{"formula": "TlPI₄", "sg": "Cmmm", "xc": "revPBE+D3(BJ)", "remark": "without LO-TO splitting", "maximum zone-center phonon frequency (no LO-TO splitting) [cm⁻¹]": 254}